Computed values

formula & space group & case & functional & remark & top optical phonon [cm-1] \\
\hline
tetragonal LiBa$_4$AuC$_2$O$_{10}$ & I-42m & - & DFT (PBEsol) & without LO-TO splitting & 1416 \\
orthorhombic Rb$_2$K$_3$LiO$_2$Te & Pmm2 & - & SevenNet-0 (machine-learned potential) & without LO-TO splitting & 827 \\
ZrFeRhGa & F-43m & at 6 GPa & DFT (PBEsol) & without LO-TO splitting & 240 \\
tetragonal Ga$_7$NAs$_6$ & I-4m2 & - & DFT (PBEsol) & without LO-TO splitting & 401 \\